Simulation summary

the LiCl (100)/SiC (110) (F-43m) interface was studied in r2SCAN+rVV10 with HSE06 band edges, where its valence-band edge of LiCl above that of SiC equals -2.69 eV and its conduction-band edge of LiCl above that of SiC equals 2.98 eV. the NaF (100)/ferroelectric orthorhombic HfO2 (100) interface was studied in r2SCAN+rVV10 with HSE06 band edges, where its valence-band edge of NaF above that of HfO2 equals -2.19 eV and its conduction-band edge of NaF above that of HfO2 equals 0.603 eV. the AlP (110)/SrCu2O2 (101) interface, fit 2 was studied in r2SCAN+rVV10 with HSE06 band edges, where its valence-band edge of AlP above that of SrCu2O2 equals -0.0941 eV and its conduction-band edge of AlP above that of SrCu2O2 equals -0.922 eV. the V2O5 (001)/SbI3 (0001) interface was studied in r2SCAN+rVV10 with HSE06 band edges, where its valence-band edge of V2O5 above that of SbI3 equals -2.32 eV and its conduction-band edge of V2O5 above that of SbI3 equals -1.68 eV. P63mc CdSe(10-10) on P-4m2 HgCdTe2(100) [zincblende (110)] was studied in r2SCAN+rVV10 with HSE06 band edges, where its valence-band edge of CdSe above that of HgCdTe2 equals -0.648 eV and its conduction-band edge of CdSe above that of HgCdTe2 equals 0.377 eV. the LiF (100)/LaYO3 (100) interface was studied in r2SCAN+rVV10 with HSE06 band edges, where its valence-band edge of LiF above that of LaYO3 equals -3.68 eV and its conduction-band edge of LiF above that of LaYO3 equals 1.81 eV. P63mc ZnO(11-20) on Cmcm Ta3N5(110) was studied in r2SCAN+rVV10 with HSE06 band edges, where its valence-band edge of ZnO above that of Ta3N5 equals -0.707 eV and its conduction-band edge of ZnO above that of Ta3N5 equals -0.421 eV. the rhombohedral Al2O3 (0001)/CaZn2P2 (0001) interface was studied in r2SCAN+rVV10 with HSE06 band edges, where its valence-band edge of Al2O3 above that of CaZn2P2 equals -2.89 eV and its conduction-band edge of Al2O3 above that of CaZn2P2 equals 3.81 eV. the PbF2 (110)/AgAlSe2 (101) interface was studied in r2SCAN+rVV10 with HSE06 band edges, where its valence-band edge of PbF2 above that of AgAlSe2 equals -2.62 eV and its conduction-band edge of PbF2 above that of AgAlSe2 equals 0.492 eV. the LiI (100)/AlSb (100) interface, fit 2 was studied in r2SCAN+rVV10 with HSE06 band edges, where its valence-band edge of LiI above that of AlSb equals -2.54 eV and its conduction-band edge of LiI above that of AlSb equals 0.865 eV. Within r2SCAN+rVV10 with HSE06 band edges, the PbS (100)/Al4CO4 (010) interface is found to have a valence-band edge of PbS above that of Al4CO4 of 3.34 eV and a conduction-band edge of PbS above that of Al4CO4 of -1.43 eV. Within r2SCAN+rVV10 with HSE06 band edges, the SrHfO3 (001)/CdCN2 (11-20) interface is found to have a valence-band edge of SrHfO3 above that of CdCN2 of -1.29 eV and a conduction-band edge of SrHfO3 above that of CdCN2 of 0.853 eV. the BeO (10-10)/Ca2Sn (001) interface was studied in r2SCAN+rVV10 with HSE06 band edges, where its valence-band edge of BeO above that of Ca2Sn equals -5.66 eV and its conduction-band edge of BeO above that of Ca2Sn equals 3.56 eV. Within r2SCAN+rVV10 with HSE06 band edges, the trigonal La2O3 (01-11)/MoSe2 (0001) interface, fit 2 is found to have a valence-band edge of La2O3 above that of MoSe2 of -1.07 eV and a conduction-band edge of La2O3 above that of MoSe2 of 2.80 eV. the RbBr (100)/BaS3 (100) interface, fit 2 was studied in r2SCAN+rVV10 with HSE06 band edges, where its valence-band edge of RbBr above that of BaS3 equals -1.41 eV and its conduction-band edge of RbBr above that of BaS3 equals 1.49 eV. the BaF2 (110)/YNiSb (110) interface was studied in r2SCAN+rVV10 with HSE06 band edges, where its valence-band edge of BaF2 above that of YNiSb equals -5.62 eV and its conduction-band edge of BaF2 above that of YNiSb equals 2.81 eV.